Formula; System; Functional; Remark; Binding energy of the Ni 2p3/2 photoemission line (zero at the Fermi level, calibrated using one measured line) [eV]; Ni 2p3/2 CLS relative to the substrate component [eV]
bare NiAl(110) surface; "surface Ni atom (bonded to 6 Al and 3 Ni, and to S of the adsorbate; 0.2 Å below the adsorbate-free surface's top heavy atom) beside reacted SOCl2 (split into OS (on Al and Ni) and 2 × Cl (on Al and Ni)), adsorbed at a surface density of 1.08 × 10¹⁴ per cm²"; PBEsol ΔSCF on r²SCAN+rVV10 geometries; "its lab check passed, but had no case like this; other products may be lower"; 852.92; 0.05